First-principles data

clean (001) surface of monoclinic ZrO2, ordered monolayer of the phosphonic acid C8H19O3P (R-PO(OH)2 → RPO3H* + H*, R = octyl, H* on a surface anion), areal density 2.48 nm⁻², 2-molecule supercell; r2SCAN+rVV10 on rev-vdW-DF2 geometries (remark: this kind of calculation missed its lab check; such changes were mostly too negative; the surface may rebuild to a lower form; protons moved, so the layer isn't quite the equation's product; includes a rearrangement of the surface); Φ_coated − Φ_uncoated (step in E_vac at zero band bending) -1.73 eV
unpassivated (110) face of rutile-structured SnO2, ordered monolayer of the phosphonic acid C11H23O3P (R-PO(OH)2 → RPO3H* + H*, R = undec-10-enyl, H* on a surface anion), areal density 3.11 nm⁻², 2-molecule supercell; rev-vdW-DF2 (remark: this kind of calculation missed its lab check; sensitive to the slab's thickness; such changes were mostly too negative; a proton has passed between the heads, so the equation gives their average form); Φ_coated − Φ_uncoated (step in E_vac at zero band bending) -1.18 eV